Computed values

formula, system, theory, remark, result
"Ru(0001), with a quarter layer of O in hcp hollows (2×2)", "surface Ru atom (bonded to O and 9 Ru, and to Cl of the adsorbate; 1.1 Å below the adsorbate-free surface's top heavy atom; one of 2 alike) beside intact adsorbed NbCl5, coverage 0.99 per nm²", r2SCAN on r2SCAN+rVV10 geometries, -, "initial-state Bader charge of Ru (no core hole) 0.34 e; Bader charge on core-ionised Ru, counting the hole's positive charge 0.01 e"
"hydroxylated monoclinic HfO2(-111), with 2.3 terminal OH and 2.3 bridging OH per nm²", "Ru atom (in C8H10O2Ru; bonded to 6 C, and to O of the surface) of the adsorbed product of the step Ru(dmbd)(CO)3 → Ru(dmbd)(CO)2* + CO (dmbd = 2,3-dimethylbutadiene), coverage 0.76 per nm²", r2SCAN on r2SCAN+rVV10 geometries, the product may have lower forms, "initial-state Bader charge of Ru (no core hole) 0.83 e; Bader charge on core-ionised Ru, counting the hole's positive charge 0.47 e; increase in the adsorbate's Bader electron population with the core hole (an overestimate of the charge transfer) 0.17"